Simulation summary

Calculations on SnGe3S4Se2Te2 (space group Cm, monoclinic) with r2SCAN+D3(BJ) yield a volume of 24.7 Å³/atom.
With PET-OMat-S (machine-learned potential), we obtain for CaAu2Zn2Ga2 (space group R-3m, rhombohedral) an elastic constant C44 of 7.27 GPa and a Poisson's ratio (Hill average) of 0.396.